DFT results

Calculations on stannite-type CuInMn2Se4 with r2SCAN+rVV10 (remark: doubtful: it includes the strain energy of another functional's geometry) yield an energy of formation of -0.72 eV per atom.
Calculations on AlGaIr2 (space group Fm-3m) with LDA yield an energy of formation of -0.68 eV per atom.
Calculations on GeLi2O4Zn (space group I-42m) with HSE06 yield an energy of formation of -1.97 eV per atom.
With HSE06, we obtain for BiSSeSr (space group R3m) (remark: doubtful: it includes the strain energy of another functional's geometry) an energy of formation of -1.02 eV per atom.
Calculations on AsH4Tl (space group C2) with RPA@r2SCAN (remark: doubtful: it includes the strain energy of another functional's geometry) yield an energy of formation of 0.35 eV per atom.
Calculations on AlC2Hf3Ta2 (space group P3m1) with PET-OMat-S (machine-learned potential) yield an energy of formation of -0.52 eV per atom.
Calculations on Au2BiInSn (space group P3m1) with r2SCAN+rVV10 yield an energy of formation of 0.00 eV per atom.
With HSE06, we obtain for Ge2SnTe4 (space group C2/m) (remark: doubtful: it includes the strain energy of another functional's geometry) an energy of formation of -0.06 eV per atom.
Calculations on Ce2Cl5O2 (space group Cmmm) with PBEsol+D3(BJ)-ATM yield an energy of formation of -2.14 eV per atom.
Calculations on Hf2PdSi2 (space group C2/m) with HSE06 yield an energy of formation of -0.97 eV per atom.
With vdW-DF2, we obtain for CaO4SnSr (space group Cmcm) (remark: doubtful: it includes the strain energy of another functional's geometry) an energy of formation of -2.62 eV per atom.
With r2SCAN, we obtain for Ag2Co3Mo3 (space group Pmm2) (remark: doubtful) an energy of formation of 0.55 eV per atom.
With PBEsol, we obtain for MgNSc2 (space group P63/mmc) an energy of formation of -1.06 eV per atom.
With rVV10, we obtain for MoSeTaTe3 (space group P3m1) an energy of formation of -0.33 eV per atom.
With SevenNet-l3i5 (machine-learned potential), we obtain for Au7Co (space group Fm-3m) (remark: not the ground state) an energy of formation of 0.14 eV per atom.
With r2SCAN, we obtain for Mg6Pb2SSe7 (space group Cm) an energy of formation of -1.21 eV per atom.